{"formula": "gas-phase reaction Ga(guan)3 → Ga(guan)2 + guan", "case": "guan: N,N'-diisopropyl-2-dimethylamidoguanidinato", "xc": "PBE0-D3(BJ)", "shortest Ga-N bond to the ligand that leaves, measured in the reactant before dissociation [Å]": 2.066, "longest Ga-N bond length to the leaving ligand in the reactant [Å]": 2.110, "sum of Wiberg-Mayer bond orders to the leaving ligand": 0.90, "atoms-in-molecules (AIM) charge on the leaving ligand in the reactant [e]": -0.62, "D_e (frozen fragment geometries) [kJ/mol]": 437}
{"formula": "the gas-phase reaction GaMe2(iPr-amd) → GaMe2 + iPr-amd", "case": "iPr-amd: N,N'-diisopropylacetamidinato", "xc": "PBE0-D3(BJ)", "shortest Ga-N bond to the ligand that leaves, measured in the reactant before dissociation [Å]": 2.019, "longest Ga-N bond length to the leaving ligand in the reactant [Å]": 2.022, "sum of Wiberg-Mayer bond orders to the leaving ligand": 1.07, "atoms-in-molecules (AIM) charge on the leaving ligand in the reactant [e]": -0.58, "D_e (frozen fragment geometries) [kJ/mol]": 453}